Calculated properties

Zn4HfSnO8 (F-43m, cubic) by DFT (PBE) → arithmetic mean of the Voigt and Reuss shear moduli 46.90 GPa, Hill Young's modulus EH 127.6 GPa, maximum zone-centre phonon frequency ω_max of the modelled cell 730.9 cm^-1, Poisson's ratio (Voigt–Reuss–Hill average) 0.361, polycrystalline longitudinal sound velocity 5.638 km/s, polycrystalline shear wave velocity 2.632 km/s
Si2C (disilicon carbide) (Imm2, orthorhombic), (100) facet, thickness t = 6.5 Å by DFT (PBE) → ionization potential (IP) 5.2 eV
InAlSeTe (P3m1, trigonal) by r2SCAN meta-GGA → calculated energy band gap 0.8 eV
Mo4Se7S (R3m, rhombohedral), freestanding sheet, 2L by DFT-LDA (remark: doubtful) → ionization potential (IP) 5.4 eV
GaAlTe2 (P3m1, trigonal) by HSE06@PBE → calculated energy band gap 0.9 eV
Si4SSe7 (C2, monoclinic) by PET-MAD-S 1.6 (machine-learned potential) → mean atomic volume 26 Å3/atom
WMo5 (C2/m, monoclinic), (100) facet, thickness t = 3.8 Å by DFT (PBEsol) → electronic density of states near the Fermi level (within about 0.2 eV) 1.236 states/eV per atom
WMo2S6 (Cm, monoclinic), freestanding sheet, 2L by optB88-vdW (remark: doubtful) → ionization potential (IP) 5.5 eV
Hf2ScN3 (Immm, orthorhombic) by r2SCAN meta-GGA → electronic density of states near the Fermi level (within about 0.4 eV) 0.235 states/eV per atom
β-AgMgSb (P4/nmm), (100) surface, 8.9 Å film by DFT (PBE) → workfunction 3.7 eV
anatase (titanium(IV) oxide) by DFT (PBEsol) → calculated largest Eg near the Fermi energy 2.107 eV, calculated highest occupied to lowest unoccupied eigenvalue gap 2.107 eV [experimental value: band gap = 3.2 eV (anatase, bulk)]
monoclinic InGaO3 (C2/m), (100) surface, 12.7 Å film by HSE06@PBE → ionization potential (IP) 7.9 eV
YAuPb (F-43m, cubic), neutral Y_Pb center, 24-atom supercell, elemental reference states by DFT (PBE) → ΔEf 1.2 eV
ScInAlN3 (P3m1, trigonal) by DFT (PBEsol) → mean atomic volume 11 Å3/atom
Pb2SnCd2S5 (R3m), (11-20) surface, 6.0 Å film by DFT (PBEsol) → electron affinity χ 4.4 eV
cristobalite-type boron arsenate, neutral Va_As center, 30-atom supercell, elemental reference states by r2SCAN meta-GGA → ΔEf 9.4 eV